crystal  space group  system  method  remark  result
W4GeSi7  Pm  (001)-plane biaxial strain: -1.6%  DFT-PBEsol  -  electronic density of states near the Fermi level (within about 0.4 eV) 0.139 states/eV per atom
Hf4AlN3  P63/mmc  at the lattice parameters of Ti4AlN3  DFT (LDA)  -  electronic density of states near the Fermi level (within about 0.4 eV) 0.197 states/eV per atom
TaNb5C2N4  C2/m  (010)-plane biaxial strain: -0.8%  DFT-PBE  -  electronic density of states near the Fermi level (within about 0.4 eV) 0.368 states/eV per atom; E(ε) − E(0) 2.611 meV/atom; mean in-plane normal stress in the tension-positive convention -4.597 GPa
Rh2Ni3Al10  P4/mmm  -  DFT (r2SCAN)  -  electronic density of states near the Fermi level (within about 0.4 eV) 0.379 states/eV per atom
NbSi5C6  P3m1  (0001)-plane biaxial strain: -0.8%  DFT (r2SCAN)  -  electronic density of states near the Fermi level (within about 0.4 eV) 0.185 states/eV per atom; E(ε) − E(0) 2.329 meV/atom; mean in-plane normal stress in the tension-positive convention -4.439 GPa
CoNi2Al3  P2/m  -  DFT (LDA)  -  electronic density of states near the Fermi level (within about 0.4 eV) 0.556 states/eV per atom
HfNbGe2O8  I-4m2  -  DFT (LDA)  doubtful  electronic density of states near the Fermi level (within about 0.4 eV) 0.301 states/eV per atom
Ga2AlN2P  P3m1  +1.5% biaxial strain in the (0001) plane, other dimensions held  optB88-vdW  -  electronic density of states near the Fermi level (within about 0.4 eV) 0.064 states/eV per atom